First-principles data

MgPbSn4SeS5 (space group Pm) was studied in MACE-MPA-0 (machine-learned potential) (remark: doubtful: the cell and its end members may not have kept one structure), where its formation energy referenced to the P2/m phases of MgPbSn4Se6 and MgPbSn4S6 equals -1.818 meV per atom.
MgPbSn4Se3S3 (space group P2/m) was studied in ωB97X (remark: doubtful: it includes the strain energy of another functional's geometry), where its formation energy referenced to the P2/m phases of MgPbSn4Se6 and MgPbSn4S6 equals 4.752 meV per atom.